Computed values

Task: estimate the HSE06 result for orthorhombic bismuth metasilicate (space group Cmc21, orthorhombic).
Answer: theoretical bandgap energy 4.02 eV

Q: What does r2SCAN give for the (20-23) facet of Ca3Mg6Ge2Si3 (space group P63/m, hexagonal) (remark: perhaps lowered by a distortion)?
A: The surface energy σ is 0.98 J/m^2.

Q: What does r2SCAN give for HgCdTe2 (space group R3m)?
A: The formation energy from the elements is -0.38 eV atom⁻¹.

Q: What does the bands' velocities (r2SCAN, with PBEsol's spin-orbit correction) give for the Ta-Mo compound TaMo (space group Imma, orthorhombic) (spin-orbit: if heavy)?
A: The r2SCAN plasma energy including any spin-orbit correction is 6.29 eV.

Task: estimate the r2SCAN result for the (111) surface of HfZrAu4 (space group P4/mmm).
Answer: surface energy σ 1.48 J/m^2

Task: estimate the r2SCAN result for Zn4In2As3I5 (space group Pmm2, orthorhombic).
Answer: smallest principal effective mass of holes 0.09 m0, valence-band DOS effective mass 0.68 m0, energy separation to the next band at the valence band maximum 0.73 eV, smallest energy separation to the next band among states near the valence band maximum 0.65 eV and energy separation between the VBM and the opposite-spin valence band edge 0.00 eV

Q: What does r2SCANh give for Ti2PoO6 (space group C2, monoclinic)?
A: The ion-clamped dielectric constant is 5.72, the frequency of the lowest Γ-point optical mode is 104 cm-1 and the top of the phonon spectrum at Γ with the LO–TO correction applied is 803 cm-1.

Q: What does r2SCAN+rVV10 give for the (0001) facet of yttrium telluride Y3Te4 (space group R-3m, rhombohedral)?
A: The vacuum work function is 4.96 eV.

Q: What does r2SCAN give for AgCu2TaTe4 (space group P-42m) (temperature: 300)?
A: The κ_L along the highest-κ direction at 300 K (r2SCAN, BTE) is 3.86 W/m-K, the κ_L (avg., isotopically pure, 300 K, r2SCAN-BTE) is 3.43 W/m-K, the four-phonon scattering rate of heat-carrying phonons normalized to their total rate at 300 K (Boltzmann equation, r2SCAN functional) is 10.4 %, the phonon MFP at 50% of cumulative κ_L at 300 K from the Boltzmann transport equation with r2SCAN is 89.8 nm, the r2SCAN phonon thermal conductivity in the a direction at 300 K from Boltzmann transport theory is 3.86 W/m-K and the κ_ph(300 K) parallel to b from the Peierls–Boltzmann equation at the r²SCAN level is 3.86 W/m-K.

Task: estimate the r2SCAN result for Na4Tl4Al6Si6O24BrF (space group R3, rhombohedral).
Answer: formation energy from the elements -2.76 eV atom⁻¹

Q: What does r2SCAN give for the (010) facet of silver palladium platinum sulfide Ag2PdPtS4 (space group Cmmm, orthorhombic)?
A: The IP is 4.09 eV.

Q: What does DD-r2SCANH give for Al2Si7C7N2 (space group Cmc21, orthorhombic)?
A: The excess of the smallest direct bandgap over the fundamental bandgap at the DD-r2SCANH level is 0.53 eV.

Task: estimate the r2SCAN+rVV10 result for the Au-Zn compound Au2Zn3 (space group Fdd2, orthorhombic).
Answer: total magnetic moment per atom 0.00 μB/atom

Q: What does r2SCAN+rVV10 give for the magnesium aluminum vanadium nitride Mg2AlVN4 (space group I-4, tetragonal) (temperature: 300)?
A: The κ_L along the highest-κ direction at 300 K (r2SCAN, BTE) is 64.16 W/m-K, the κ_L (avg., isotopically pure, 300 K, r2SCAN-BTE) is 66.02 W/m-K, the four-phonon scattering rate of heat-carrying phonons normalized to their total rate at 300 K (Boltzmann equation, r2SCAN functional) is 2.3 %, the phonon MFP at 50% of cumulative κ_L at 300 K from the Boltzmann transport equation with r2SCAN is 111.4 nm, the r2SCAN phonon thermal conductivity in the a direction at 300 K from Boltzmann transport theory is 61.94 W/m-K and the κ_ph(300 K) parallel to b from the Peierls–Boltzmann equation at the r²SCAN level is 61.94 W/m-K.

Task: estimate the r2SCAN+U result for manganese pyroantimonate (space group P31, trigonal) (remark: the magnetic order is undecided).
Answer: maximum local moment m_max 4.31 μ_B, spontaneous magnetization 0.00 T and ferromagnetic stabilization energy relative to the lowest competing magnetic order -8 meV per magnetic atom

Task: estimate the r2SCAN+rVV10 result for RbPrCdS3 (space group Cmcm) (remark: 4f levels left out).
Answer: theoretical bandgap energy 2.85 eV

Task: estimate the r2SCAN result for K3Na2LiAsP17 (space group P1) (temperature: 300).
Answer: κ_L along the highest-κ direction at 300 K (r2SCAN, BTE) 0.33 W/m-K, κ_L (avg., isotopically pure, 300 K, r2SCAN-BTE) 0.32 W/m-K, four-phonon scattering rate of heat-carrying phonons normalized to their total rate at 300 K (Boltzmann equation, r2SCAN functional) 25.9 %, phonon MFP at 50% of cumulative κ_L at 300 K from the Boltzmann transport equation with r2SCAN 8.8 nm, r2SCAN phonon thermal conductivity in the a direction at 300 K from Boltzmann transport theory 0.31 W/m-K and κ_ph(300 K) parallel to b from the Peierls–Boltzmann equation at the r²SCAN level 0.33 W/m-K

Task: estimate the Boltzmann equation in PET-MAD, on a structure that the potential relaxed and DFT didn't result for CdSbAs (space group I212121) (temperature: 300).
Answer: average κ_L at 300 K (MLIP, BTE) 2.43 W/m-K, largest principal value of the lattice thermal conductivity tensor at 300 K (machine learning interatomic potential, phonon BTE) 3.30 W/m-K, phonon thermal conductivity κ_ph in the direction where it is lowest, from the Boltzmann equation with an ML potential at 300 K 1.94 W/m-K, MLIP-based Boltzmann-transport lattice thermal conductivity anisotropy (highest/lowest direction) at 300 K 1.70, mean phonon thermal conductivity κ_ph at 300 K for isotopically pure material (Boltzmann transport, machine-learned force field) 2.44 W/m-K and mode-averaged relative phonon linewidth ⟨Γ/ω⟩ (MLFF + BTE, 300 K) 2.31 %

Task: estimate the r2SCAN+rVV10 result for SrCuPF (space group P4/nmm).
Answer: mass per unit volume 4.95 g/cm³, formation energy ΔE_cp relative to the most competing phases 35 meV/atom, cohesive energy 4.63 eV atom⁻¹ and DOS at the Fermi level 0.32 per eV per atom

Q: What does a learned potential, harmonic, on a structure that the potential relaxed and DFT didn't give for Na3Mg6AlP6O24 (space group R-3c, rhombohedral) (element: Mg)?
A: The lowest zone-center optical phonon frequency (MLIP, imaginary shown as negative) is 85 cm-1, the highest Γ-point phonon frequency without LO-TO splitting (machine-learning potential) is 1171 cm-1, the lowest vibrational wavenumber among modes that double the unit cell (machine-learned force field, negative when imaginary) is 89 cm-1, the imaginary soft-mode frequency from an ML potential (most negative value, 0 if none) is 0 cm-1, the phonon ω_max (MLIP) is 1192 cm-1 and the mean phonon frequency ⟨ω⟩ (MLIP) is 495 cm-1.

Q: What does r2SCAN give for the (10-10) facet of calcium beryllium silicide CaBeSi (space group P63/mmc, hexagonal)?
A: The surface energy σ is 1.11 J/m^2.

Task: estimate the r2SCAN result for the scandium aluminum nitride ScAl3N4 (space group Pmn21, orthorhombic).
Answer: bulk elastic modulus 191 GPa

Q: What does rev-vdW-DF2 give for the indium sulfide InS2 (space group R3m, rhombohedral)?
A: The total magnetic moment per atom is 0.00 μB/atom.

Q: What does r2SCAN give for the tantalum tungsten silicide TaW2Si6 (space group I4/mmm, tetragonal)?
A: The total magnetic moment per atom is 0.00 μB/atom.

Task: estimate the r2SCAN result for the Dy-Cu-Al compound DyCuAl (space group P-62m, hexagonal).
Answer: electrical resistivity due to phonon scattering at 300 K in the direction of highest conductivity, calculated with r²SCAN 29.47 μΩ·cm

Task: estimate the HSE06 with spin-orbit coupling where it matters, averaged at 300 K, over all directions result for the iron gallium arsenide FeGa3As4 (space group P-4m2, tetragonal) (carriers: holes) (remark: without spin-orbit coupling).
Answer: direction-averaged hole mass from HSE06 1.61 m0

Q: What does HSE06 give for NaPbMgInSe4 (space group Imma, orthorhombic)?
A: The theoretical minimum vertical gap between the valence and conduction bands is 1.13 eV.

Q: What does LDA give for the (331) surface of TaCr2 (space group Fd-3m) (no spin)?
A: The vacuum work function is 4.38 eV.

Task: estimate the isotropic Eliashberg theory in PBEsol result for SrGaSn (space group P3m1).
Answer: superconducting T_c within the isotropic approximation to Eliashberg theory 4.1 K

Q: What does HSE06, of the electrons alone, at long wavelengths give for BWO (space group Aea2, orthorhombic)?
A: The optical index n is 2.276 and the linear birefringence is 0.055.

Q: What does r2SCAN give for the (010) facet of BaMg3GeN4 (space group Cm, monoclinic)?
A: The IP is 3.72 eV.

Q: What does r2SCAN+rVV10 give for LiTe2 (space group Pa-3) (no spin)?
A: The V/N is 27.4 Å³ per atom.